First-principles data

Compound; Space group; Case; Functional; Remark; Result
HCOOH on Rh(211) at an initial Cp coverage of 1.7 nm⁻²; -; 1.78 nm² cell; r²SCAN+rVV10//rev-vdW-DF2; "the same calculation in rev-vdW-DF2 missed its lab check on clean surfaces; the search may have missed a lower arrangement of the layer; the slab's lower magnetic state isn't used"; E_ads (negative if bound) -1.18 eV
diamond cubic Si; Fd-3m; Sn on Si's site next to interstitial C, net spin 1 μB at charge +1 and 0 μB at charge 0; r²SCAN; such values missed their lab check; emission FWHM at 0 K for electron capture in charge state +1 0.12 eV
16-formula-unit anatase TiO2 cell containing 1 Er_Ti and 1 F_O; -; lowest arrangement found, stress-free, space group Pm, the ideal anatase cell's axes a ≤ b; GGA-PBEsol; the same calculation in PBEsol on the r2SCAN+rVV10 structure missed its lab check; "electronic contribution to the permittivity along a 6.30; high-frequency dielectric constant along b 6.48; ε^∞_cc 5.93"
quartz (silica); P3221, no. 154; gallium–sulfur defect pair (Ga_Si–S_O), charge +2, spin 1/2, about C1 symmetry, nucleus: O with 2 Si at 1.62 Å, 2.86 Å from the atom with the most spin; HSE; -; p-orbital spin population in the atom's PAW sphere 0.019 electrons
β-Si3N4(0001) with NH2 and NH coverages of 6.0 and 6.0 nm⁻²; -; one impact of a neutral 25 eV Ar atom, incident along the normal, aimed at a point 0.1 Å from the highest Si atom, on a line that passes 0.52 Å from H 0.9 Å above the top and 0.98 Å from N at the top, slab at 0 K, depths below the host's highest atom, negative above it; r²SCAN molecular dynamics; one trajectory, not a mean; "projectile–nearest-atom separation at 1.2 fs 2.97 angstrom; projectile–nearest-atom separation at 7.1 fs 2.33 angstrom; projectile–nearest-atom separation at 13 fs 1.75 angstrom; projectile–nearest-atom separation at 19 fs 1.41 angstrom; projectile–nearest-atom separation at 25.7 fs 1.98 angstrom; projectile–nearest-atom separation at 34 fs 2.08 angstrom"
a-InGaZnO (In:Ga:Zn = 1:3:6); -; "In atom (neighbours O at 2.05, 2.07, 2.14, 2.24, 2.33 and 2.60 Å; nearest metal Zn at 2.98 Å), defect-free, quenched sample 5"; r²SCAN; "not checked against measurements; a learned potential made the glass"; In 1s binding energy shift in the initial-state approximation, relative to the In mean in the pristine film 0.45 eV
clean GaN(10-10); -; "W atom (in F5W; bonded to 5 F, and to N of the surface) of the adsorbed product of the step WF6 → WF5* + F*, coverage 1.01 per nm²"; HSE06 ΔSCF on r²SCAN+rVV10 geometries; "not checked against measurements; the product may have lower forms; less sure, as electrons probably drifted into a level that the hole pulls down; less sure for a transition metal in a compound"; XPS chemical shift of W 4f7/2 vs. W bonded to 6 F in WF6(g) -4.64 eV
vanadium nitride; P-6m2, no. 187; F at a vacancy trap on the N sublattice, F next to 6 V and 8 N; PBEsol on rescaled r²SCAN geometries; not checked against measurements; "binding energy E_b between the vacancy and the F interstitial (zero-point vibrations omitted, positive if binding is favourable) 5.54 eV; vacancy trap binding energy for the fluorine interstitial (attraction positive, r2SCAN ZPVE included) 5.60 eV"